Simulation summary

Crystal	Symmetry	Case	Functional	Remark	Result
gas-phase ion-pair formation e⁻ + W(CO)5(NMe3) → W(CO)5⁻ + NMe3⁺ + e⁻	-	-	r2SCAN-D4//ωB97X-D3(BJ)	not checked against measurements	thermochemical onset at 0 K 6.63 eV
InN (space group P63mc) with 1.39% O occupancy of the N sites (4.5×10²⁰ O atoms per cm³)	-	periodic array of neutral dopants, at the undoped r2SCAN lattice, no spin-orbit coupling	r2SCAN	not checked against measurements	Fermi velocity relative to that of the undoped band, corrected for supercell zone folding 0.99; fraction of spectral weight remaining in the unfolded band at the Fermi surface (FS) 98 %; O contribution to the band at the Fermi level 0.7 %; contribution of the replaced host atom to the band at the Fermi surface before doping 0.8 %
wurtzite ZnS containing 4.17 at.% cadmium relative to total cations	-	stress-free, one quasi-random Zn46Cd2S48 cell	LDA	not checked against measurements	v_L along c at constant D 6.06 km s⁻¹
the aqueous equilibrium [Ce(C2H4NO2)(H2O)7]²⁺ ⇌ [Ce(C2H4NO2)(OH)(H2O)5]⁺ + H2O + H⁺	-	ligand, in any protonation state: glycinate	r2SCAN-D4/SMD//B3LYP-D4 with 12 explicit outer waters	the same calculation in ωB97M-V/SMD missed its lab check; the method's mean absolute error on like measurements is 2.6 log units; Ce's f orbital was held fixed, which can move it by several kJ/mol	acid ionization constant (pK_a) at 25 °C 8.1
N2O* → NO* + N* on Ru(0001) precovered with 2.0 CH2CHCHCH2/nm²	-	1.02 nm² cell	r2SCAN+rVV10//rev-vdW-DF2	not checked against measurements	reaction energy relative to isolated adsorbed species, without coadsorbate interactions -2.09 eV
amorphous In-Ga-Zn-O (In:Ga:Zn = 3:1:2)	-	Ga atom (bonded to 4 O; 3.76 Å from the defect) at an O vacancy holding one H (charge -1; as H on metal; the missing O was bonded to 1 In and 3 Zn; nearest metals Zn at 1.7 Å, Zn at 1.9 Å, In at 2.0 Å, Zn at 2.1 Å and Zn at 3.3 Å)	r2SCAN	such values missed their lab check; a learned potential made the glass; it may ionize in a larger cell; metals trap two of the electrons, and in HSE06 such forms are almost never as stable as charge +1	C_Q(⁷¹Ga) -7.2 MHz; electric field gradient asymmetry parameter 0.78
cubic BAs	F-43m	in tension along [210], other stresses relaxed	r2SCAN	-	true stress at 15% elongation 30.9 GPa; true stress at 17.5% elongation 33.2 GPa; true stress at 20% elongation 34.8 GPa; true stress at 22.5% elongation 35.7 GPa; true stress at 25% elongation 35.6 GPa; true stress at 27.5% elongation 34.9 GPa
amorphous form of In2O3	-	In atom (bonded to 6 O; 3.76 Å from the defect) at an O vacancy holding two H (charge +2; as one H on metal and a hydroxyl; the missing O was bonded to 4 In; nearest metals In at 2.1 Å, In at 2.1 Å, In at 2.4 Å, In at 2.6 Å and In at 3.5 Å)	LAK on r2SCAN geometries	such values missed their lab check, which had only other elements; a learned potential made the glass	¹¹⁵In C_Q 162 MHz
the reaction RhCl(CO)2* + BH2* → Rh(CO)2* + BH2Cl* on Rh(100)	-	-	r2SCAN+rVV10//rev-vdW-DF2	this method puts whole depositions too far uphill	reaction energy relative to isolated adsorbed species, without coadsorbate interactions 0.92 eV
lateral F diffusion within the coincidence-lattice interface of Cu(111) on N-terminated TiN(111)	-	matched at 4:3 surface cells, rotated by 30°, TiN strained by -2.4% and -2.4%	r2SCAN	this method missed its lab check; an idealized interface; some host atoms leave their sites in the lowest form	ΔE_seg (reference: most stable solute site in bulk Cu, negative = segregation favored) -0.87 eV
atomic aluminum adsorbed on a freestanding monolayer of gray arsenic	-	-	HSE06	such values missed their lab check	(+/0) level relative to the valence band maximum 1.16 eV; donor ionization energy (+/0) 1.11 eV; defect level ε(+1/0) with respect to the vacuum level -4.70 eV; acceptor ionization energy (0/-) 1.83 eV; (0/-) level's depth below the conduction band minimum 0.45 eV; defect level ε(0/-1) with respect to the vacuum level -4.03 eV
β-Ga2O3	-	Fe at the Ga position paired with Sn at the Ga position (FeGa–SnGa), in its lowest form at each charge	HSE06	the supercell may bias an open shell's anisotropy; not checked against measurements	strain derivative of the defect formation energy, dE_f/dε, for biaxial tension in the (001) plane, q = +1, E_F at the VBM -128 meV/%; dE^f/dε under [100] uniaxial tension, charge state +1, E_F = E_V -23 meV/%
Al(CH3CH(CH2)CH3)2Br adsorbed on Al-terminated D023-ZrAl3(110)	-	-	detailed balance with unit sticking on r2SCAN+rVV10//rev-vdW-DF2	the same calculation in rev-vdW-DF2 missed its lab check on binding energies; some starts fell apart, so it may be short-lived	desorption rate constant at 200 °C, log10(k/s⁻¹) -0.1; desorption rate constant at 300 °C, log10(k/s⁻¹) 3.2; desorption rate constant at 400 °C, log10(k/s⁻¹) 5.5
Si/Ti-terminated C54-TiSi2(131) with one Si atom 0.5 Å below the surface replaced by Rh	-	axes a < b < c	RPBE on rescaled rev-vdW-DF2 geometries	the same calculation in rev-vdW-DF2 missed its lab check on pure metals; metastable, as a structure with a displaced host atom lies lower	formation energy of substitutional Rh on the Si site (referenced to the elemental solids) -0.25 eV; segregation energy relative to the equivalent site 4.6 Å below the surface (negative if this site is favored) -1.14 eV
hydroxylated anatase TiO2(001), with 4.7 terminal OH per nm²	-	Al atom (in C4H10AlO; bonded to O and C, and to 2 O of the surface) of the adsorbed product of the step O-H* + AlMe2(OiPr) → O-AlMe(OiPr)* + CH4, coverage 0.78 per nm²	PBEsol ΔSCF on r2SCAN+rVV10 geometries	not checked against measurements; the real surface's full reconstruction is left out; the product may have lower forms	Al 2p3/2 core-electron binding energy shift (ΔCEBE) from Al attached to O and 2 C in gaseous (CH3)2AlOCH(CH3)2 -0.76 eV
amorphous InZnO_x (In/Zn = 2/1)	-	O atom (bonded to 2 In and 2 Zn at 2.04 to 2.24 Å), defect-free, quenched sample 7	HSE06 on r2SCAN geometries	such values missed their lab check; a learned potential made the glass	NQCC C_Q for ¹⁷O 1.85 MHz
IrCl(CO)3* dissociation into IrCl(CO)2* and CO* on B-precovered Ir(111) (21.3 B/nm²)	-	1.03 nm² cell	harmonic transition-state theory on optB88-vdW//rev-vdW-DF2	the same calculation in rev-vdW-DF2 missed its lab check on clean surfaces' barriers; the barrier may be too high, as the path starts above the reactants' lowest state; the search may have missed a lower arrangement of the layer; may be too fast, as any rise to the separated fragments isn't counted	log10 γ at 300 °C, γ = reaction probability per gas-surface collision 0.0
tetragonal ZrSiO4	I41/amd	interstitial Ru atom (Ru_i)	DD-RSH-CAM	a lower state may be missing; less sure for a partly filled d or f shell; an unsure finite-size correction; the carriers may be the host's own; a charge may not be stable; this method missed its lab check	(5+/4+) level relative to the valence band maximum 1.02 eV; (5+/4+) level's depth below the conduction band minimum 6.98 eV
gas-phase reaction Sn(CH3)4 + CH3CH2OH → Sn(CH3CH2O)(CH3)3 + CH4	-	-	PW6B95-D3(BJ)//ωB97X-D3(BJ)	-	ΔH of reaction at 298 K -58.1 kJ/mol
amorphous GaZnO_x (Ga/Zn = 2/1)	-	O atom (neighbours Ga at 1.87 Å (which has 4 O), Ga at 1.93 Å (3 O), Zn at 2.09 Å (5 O), Zn at 2.16 Å (4 O); 2.83 Å from the defect) at an O vacancy (charge +1; the missing O was bonded to 2 Ga and 1 Zn; nearest metals Ga at 1.9 Å, Zn at 2.2 Å, Ga at 2.7 Å, Ga at 3.1 Å and Ga at 3.3 Å)	HSE06 on r2SCAN geometries	not checked against measurements; a learned potential made the glass; this form is never the stable one in HSE06	A_iso(¹⁷O) -71.1 MHz; ¹⁷O hyperfine coupling A_xx (smallest-magnitude principal value) -60.9 MHz; ¹⁷O hyperfine tensor eigenvalue of second-largest magnitude -61.4 MHz; ¹⁷O hyperfine principal value (largest in magnitude) -91.0 MHz
GaAs (110) surface, otherwise clean	-	reaction H* + H* → H2(g) (recombinative desorption) at two bonded surface atoms (Ga-H and Bi-H), 1.35 nm² cell	RPBE//r2SCAN+rVV10	r2SCAN+rVV10 missed its lab check on barriers	activation energy barrier (E_a) 0.60 eV; reverse reaction barrier relative to the adsorbed product state 1.31 eV
Mn substituting for Al at the Al3Sc(111)/N-terminated WC-type TaN(0001) coincidence interface	-	one solute atom per 0.87 nm², matched at 1:4 surface cells, rotated by 0°, TaN strained by -1.6% and -1.6%	RPBE	the same calculation in r2SCAN missed its lab check; an idealized interface, with no sites tried inside the TaN; the conductor would break within itself first; the fracture surfaces are metastable	free-surface minus interface segregation energy per solute atom (Rice-Wang, negative = embrittling), with the solute on the Al3Sc fracture surface 0.35 eV
orthorhombic MoN	Pnma	Li at the Mo position (LiMo)	r2SCAN	-	net Bader charge of lithium 0.88 e; local magnetic moment on Li 0 μ_B; relaxation volume ΔV_rel -3.7 Å³; minimum Li-N distance 2.12 angstrom; minimum Li-Mo distance 2.73 angstrom
bare GaAs(110) surface	-	W atom (bonded to 6 F, and to As of the surface) of intact adsorbed WF6, coverage 0.74 per nm²	PBEsol ΔSCF on r2SCAN+rVV10 geometries	not checked against measurements; less sure, as electrons probably drifted into a level that the hole pulls down; less sure for a transition metal in a compound	W 4f7/2 chemical shift referenced to the tungsten atom bonded to 6 F in the free WF6 molecule -4.60 eV
amorphous In-Ga-Zn oxide (In:Ga:Zn = 2:3:1)	-	O atom (bonded to 3 In; 2.75 Å from the defect) at interstitial H (charge -1; as H on metal; nearest metals Zn at 1.7 Å, Zn at 2.0 Å, In at 2.4 Å, In at 2.8 Å and Ga at 3.6 Å)	r2SCAN	such values missed their lab check; a learned potential made the glass; usually not the lowest form at this charge; includes a lasting rearrangement of the glass	NQCC C_Q for ¹⁷O 5.15 MHz; electric field gradient asymmetry parameter 0.36
polar orthorhombic (Pca21) HfO2 with Sr on 6.25% of the cation sites and Mo on 6.25% of the cation sites	-	stress-free, one quasi-random Hf28Sr2Mo2O64 cell, uniform polarization reversal through the tetragonal structure	PBEsol	the same calculation in r2SCAN+rVV10 missed its lab check; real films switch at far lower fields	homogeneous-switching coercive field from the path's steepest slope, forward 6.9 MV/cm; theoretical intrinsic coercivity from the steepest slope of the polarization-reversal path, backward 9.0 MV/cm
hydroxylated hexagonal La2O3(0001) with a surface OH concentration of 10.0 × 10¹⁴ cm⁻²	-	reaction O-H* + Si2Cl6 → O-Si(SiCl3)Cl2* + HCl (first ligand exchange; SiCl3 = trichlorosilyl), 1.20 nm² cell	r2SCAN+rVV10	not checked against measurements	adsorption energy of the reactant before it reacts (negative values mean binding) -2.65 eV; reaction energy from separated reactants to separated products -1.44 eV; reaction energy ΔE, separated reactants → separated products, at the most favorable site found -2.13 eV
the aqueous cleavage of the In-O bond of In(OH)2(H2O)-OIn(OH)2(H2O) (a cluster model of In2O3) by acid hydrolysis with H3O⁺	-	3 further explicit waters, etchant at 1 mol/L, hydrolysis	LC-ωPBE-D3(BJ)/SMD//B3LYP-D4	this method missed its lab check; includes the metal's uptake of water; the metal may hold too few waters; forms with a further bridge, which can be much lower, were left out	free energy of the pre-reaction complex with respect to the isolated reactants at 25 °C -88.2 kJ/mol; relative Gibbs free energy of the In–O cleavage TS at 25 °C (separated reactants = 0) -43.6 kJ/mol; G_rel of the product complex (25 °C, reference: infinitely separated reactants) -62.6 kJ/mol
monoclinic Hf0.5Zr0.5O2, space group P21/c, doped with europium (12.5% of cation sites) and containing 3.12% compensating oxygen vacancies	-	stress-free, one quasi-random Hf14Zr14Eu4O62 cell	HSE06 on r2SCAN+rVV10 geometries	not checked against measurements	E − E_Pca2_1 -35.2 meV per formula unit
amorphous Ga-Zn oxide (Ga:Zn = 1:2)	-	O atom (bonded to 3 Zn at 1.86 to 1.87 Å), defect-free, quenched sample 3	HSE06 on r2SCAN geometries	such values missed their lab check; a learned potential made the glass	NQCC C_Q for ¹⁷O 4.11 MHz
yttrium–gadolinium co-doped tetragonal ZrO2 (P42/nmc), on 3.12% and 3.12% of cation sites respectively, with 1.56% of O sites vacant as compensation	-	stress-free, one quasi-random Zr30YGdO63 cell	r2SCAN	not checked against measurements	short lattice constant of the pseudocubic cell 5.111 angstrom; middle pseudocubic lattice parameter 5.117 angstrom; longest edge of the pseudocubic cell 5.209 angstrom
amorphous In-Ga-Zn oxide (In:Ga:Zn = 1:1:2)	-	O atom (bonded to 1 In and 3 Zn; 3.06 Å from the defect) at interstitial H (charge -1; as H on metal; nearest metals Zn at 1.7 Å, Zn at 1.8 Å, Zn at 2.8 Å, Zn at 3.0 Å and In at 3.0 Å)	HSE06 on r2SCAN geometries	such values missed their lab check; a learned potential made the glass; usually not the lowest form at this charge	NQCC C_Q for ¹⁷O 2.31 MHz